{"compound": "diamond cubic Si", "space_group": "Fd-3m", "system": "Pt on Si's site next to Sn on Si's site, net spin 0 μB at charge 0 and 1 μB at charge -1", "method": "r2SCAN", "remark": "the spin is unsure; such barriers missed their lab check, and real ones can be far lower", "classical capture barrier from the configuration-coordinate curves (electron capture at charge 0) [eV]": 0.02, "Marcus capture barrier (electron capture at charge 0) [eV]": 0.02, "Marcus capture barrier (hole capture at charge -1) [eV]": 1.21}
{"compound": "cubic GaAs", "system": "gallium-site manganese, spin-polarized, total moment 4 μB at charge state 0 and 5 μB at charge state -1", "method": "r2SCAN", "remark": "depends on the cell's size; such barriers missed their lab check, and real ones can be far lower", "classical capture barrier from the configuration-coordinate curves (electron capture at charge 0) [eV]": 1.60, "Marcus capture barrier (hole capture at charge -1) [eV]": 0.06}
{"compound": "monoclinic HfO2", "space_group": "P21/c", "system": "interstitial Ir, net spin 2 μB at charge +5 and 1 μB at charge +4", "method": "DD-r²SCAN", "remark": "an unsure charge correction; the host also self-traps holes; such barriers missed their lab check, and real ones can be far lower", "classical capture barrier from the configuration-coordinate curves (hole capture at charge +4) [eV]": 0.07, "Marcus capture barrier (hole capture at charge +4) [eV]": 0.08}
{"compound": "β-Ga2O3", "space_group": "C2/m, No. 12", "system": "gallium-site tungsten, at the Ga site with 6 O neighbors (average distance 2.00 Å), spin moment 1 μB in the +2 charge state and 2 μB in the +1 charge state", "method": "DD-r²SCAN", "remark": "the carrier changes its orbital on the way; from an extrapolated curve; such barriers missed their lab check, and real ones can be far lower", "classical capture barrier from the configuration-coordinate curves (electron capture at charge +2) [eV]": 0.21}
{"compound": "InGaZnO4", "space_group": "P2/m, No. 10", "system": "indium-site tin complexed with a vacant oxygen site, cation-ordered cell, In site with 6 O neighbours (mean In–O 2.19 Å), O site with 1 Ga + 3 In neighbours (mean 2.15 Å), total moment 0 μB at q = +3 and 1 μB at q = +2, metastable configuration at q = +2", "method": "DD-r²SCAN", "remark": "one charge is never the lowest (negative U); the pair isn't bound at some charges; one vibration describes it poorly; such barriers missed their lab check, and real ones can be far lower", "classical capture barrier from the configuration-coordinate curves (hole capture at charge +2) [eV]": 1.33}
{"compound": "β-Si3N4", "space_group": "P63/m, No. 176", "system": "silicon-on-nitrogen antisite defect complexed with a vacant nitrogen site, N sites: CN = 3 to Si, d_avg = 1.73 Å, and CN = 3 to Si, d_avg = 1.74 Å, M = 1 μB (q = +1), 0 μB (q = 0), metastable at q = 0", "method": "DD-r²SCAN", "remark": "from an extrapolated curve; such barriers missed their lab check, and real ones can be far lower", "classical capture barrier from the configuration-coordinate curves (hole capture at charge 0) [eV]": 0.87}
{"compound": "HfZrO4", "space_group": "Pc, No. 7", "system": "hafnium-site tungsten, spin-polarized, total moment 0 μB at charge state +2 and 1 μB at charge state +1", "method": "HSE06", "remark": "the host also self-traps holes; such barriers missed their lab check, and real ones can be far lower", "classical capture barrier from the configuration-coordinate curves (hole capture at charge +1) [eV]": 1.33, "Marcus capture barrier (hole capture at charge +1) [eV]": 1.14}
{"compound": "HfSiO4", "space_group": "I41/amd, No. 141", "system": "silicon-site phosphorus, spin-polarized, total moment 0 μB at charge state +1 and 1 μB at charge state 0", "method": "DD-r²SCAN", "remark": "one charge is never the lowest (negative U); the carrier changes its orbital on the way; from an extrapolated curve; such barriers missed their lab check, and real ones can be far lower", "classical capture barrier from the configuration-coordinate curves (electron capture at charge +1) [eV]": 0.39, "Marcus capture barrier (electron capture at charge +1) [eV]": 0.37, "Marcus capture barrier (hole capture at charge 0) [eV]": 1.36}
{"compound": "α-quartz SiO2", "space_group": "P3221, No. 154", "system": "silicon-site gold, spin-polarized, total moment 1 μB at charge state 0 and 0 μB at charge state -1", "method": "r2SCAN", "remark": "from an extrapolated curve; such barriers missed their lab check, and real ones can be far lower", "classical capture barrier from the configuration-coordinate curves (hole capture at charge -1) [eV]": 0.34}
{"compound": "4H-SiC", "space_group": "P63mc", "system": "Mo on Si's site, on the quasi-cubic site of Si, net spin 0 μB at charge +2 and 1 μB at charge +1", "method": "HISS", "remark": "such barriers missed their lab check, and real ones can be far lower", "classical capture barrier from the configuration-coordinate curves (hole capture at charge +1) [eV]": 0.03, "Marcus capture barrier (hole capture at charge +1) [eV]": 0.03}
{"compound": "zinc-blende SiGe", "space_group": "F-43m, No. 216", "system": "vacant silicon site, atomically ordered alloy, net magnetization 1 μB/cell (q = +1), 0 μB/cell (q = 0)", "method": "HSE06", "remark": "the spin is unsure; a lower electronic state was found; from an extrapolated curve; such barriers missed their lab check, and real ones can be far lower", "classical capture barrier from the configuration-coordinate curves (electron capture at charge +1) [eV]": 1.16, "Marcus capture barrier (electron capture at charge +1) [eV]": 0.72, "Marcus capture barrier (hole capture at charge 0) [eV]": 0.02}
{"compound": "3C-GaP", "system": "gallium-site gold, spin-polarized, total moment 1 μB at charge state -1 and 0 μB at charge state -2", "method": "DD-r²SCAN", "remark": "from an extrapolated curve; such barriers missed their lab check, and real ones can be far lower", "classical capture barrier from the configuration-coordinate curves (hole capture at charge -2) [eV]": 1.59}
{"compound": "wurtzite AlN", "space_group": "P63mc, No. 186", "system": "nitrogen-site carbon, spin-polarized, total moment 0 μB at charge state +3 and 1 μB at charge state +2", "method": "DD-r²SCAN", "remark": "one charge is never the lowest (negative U); a lower electronic state was found; the spin is unsure; such barriers missed their lab check, and real ones can be far lower", "classical capture barrier from the configuration-coordinate curves (hole capture at charge +2) [eV]": 0.07, "Marcus capture barrier (hole capture at charge +2) [eV]": 0.06}
{"compound": "α-Al2O3", "space_group": "R-3c, No. 167", "system": "hydrogen interstitial defect, spin-polarized, total moment 0 μB at charge state +1 and 1 μB at charge state 0", "method": "DD-r²SCAN", "remark": "one charge is never the lowest (negative U); one vibration describes it poorly; from an extrapolated curve; such barriers missed their lab check, and real ones can be far lower", "classical capture barrier from the configuration-coordinate curves (electron capture at charge +1) [eV]": 0.26, "Marcus capture barrier (electron capture at charge +1) [eV]": 0.13}
{"compound": "monoclinic ZrO2", "space_group": "P21/c, No. 14", "system": "oxygen-site tellurium, on O bonded to 3 Zr at 2.09 Å on average, magnetization 0 μB per cell at charge +2 and 1 μB per cell at charge +1, not the lowest-energy form at charge +1", "method": "DD-r²SCAN", "remark": "it has rearranged away from the named sites; one charge is never the lowest (negative U); from an extrapolated curve; such barriers missed their lab check, and real ones can be far lower", "classical capture barrier from the configuration-coordinate curves (electron capture at charge +2) [eV]": 0.13}
{"compound": "wurtzite GaN", "system": "vacant nitrogen site, spin-polarized, total moment 0 μB at charge state +3 and 1 μB at charge state +2", "method": "r2SCAN", "remark": "one charge is never the lowest (negative U); one charge would lose its carrier to a band; from an extrapolated curve; such barriers missed their lab check, and real ones can be far lower", "classical capture barrier from the configuration-coordinate curves (electron capture at charge +3) [eV]": 0.70}